Calculated properties

formula	symmetry	method	result
VN3S2Br2	P-1	r2SCAN+rVV10	B/G ratio 2.22; longitudinal acoustic velocity 2.93 km s⁻¹; shear-wave speed cs 1.55 km s⁻¹; vm 1.74 km s⁻¹; Debye temperature (ΘD) 189 K; theoretical minimum κL 0.45 W/(m K)
C6H18HgMnN4Sb2Se5	P-1, triclinic	r2SCAN+rVV10	Mn 3d orbital occupancy per atom 5.2; manganese 3d band centre (filled states only, valence band top at zero) -2.43 eV; Sb 5s orbital occupancy per atom 1.8; antimony 5s band centre (filled states only, valence band top at zero) -8.57 eV; Sb 5p orbital occupancy per atom 2.3; antimony 5p band centre (filled states only, valence band top at zero) -3.12 eV
Zr6CrAs2	P-62m, hexagonal	DFT-r2SCAN	rigidity modulus 61.4 GPa; modulus of elasticity 155 GPa; Poisson's ratio (μ) 0.26; theoretical density 6.91 g/cm³; bulk modulus −V(∂P/∂V) 106 GPa; Ranganathan–Ostoja-Starzewski anisotropy index 0.28
Ba2CaIr	Immm, orthorhombic	r2SCAN+rVV10	real part of the dielectric constant at a wavelength of 633 nm 1.8; imaginary part of the dielectric function at 633 nm 8.8
Hf3MoFe8	R3m, rhombohedral	DFT-r2SCAN	net magnetic moment μ 1.4 Bohr magnetons per atom
KNaSnF6	P312, trigonal	DFT-r2SCAN	electron effective mass m* 0.76 m0
C15H13ClO4	P-1, triclinic	DFT-HSE06	theoretical smallest direct gap 3.49 eV; theoretical Eg^SOC 3.42 eV
CaLaSn	I4/mmm, tetragonal	DFT-r2SCAN	Drude plasma frequency 0.88 eV; Fermi-surface rms average of vF 2.04 ×10⁵ m/s; electrical resistivity times electron MFP 143 ×10⁻¹⁶ Ω m²; ħω_p,min 0.73 eV; largest principal plasma frequency 0.95 eV; ρ × λ (best axis) 131 ×10⁻¹⁶ Ω m²
SrRuZn2Ga	P4/mmm, tetragonal	DFT-r2SCAN	density of electronic states at εF 0.32 per eV per atom
SrBi5O9	P1, triclinic	r2SCAN+rVV10	44 component of the elastic stiffness tensor in Voigt notation 22.2 GPa; 55 component of the elastic stiffness tensor in Voigt notation 16.6 GPa; 66 component of the elastic stiffness tensor in Voigt notation 35.0 GPa; 14 component of the elastic stiffness tensor in Voigt notation 3.6 GPa; 15 component of the elastic stiffness tensor in Voigt notation 8.8 GPa; 16 component of the elastic stiffness tensor in Voigt notation 2.2 GPa
La6Ir2Se3S	C2/m, monoclinic	r2SCAN+rVV10	imaginary part of the dielectric constant due to interband transitions at 0.5 eV 39; imaginary part of the dielectric constant due to interband transitions at 0.75 eV 32; imaginary part of the dielectric constant due to interband transitions at 1 eV 14; imaginary part of the dielectric constant due to interband transitions at 1.25 eV 7.5; imaginary part of the dielectric constant due to interband transitions at 1.5 eV 5.3; imaginary part of the dielectric constant due to interband transitions at 2 eV 2.6
Rb2Cu2ThS4	C2/m, monoclinic	DFT-r2SCAN	mh* along b 0.50 m0; hole effective mass along [100] 4.2 m0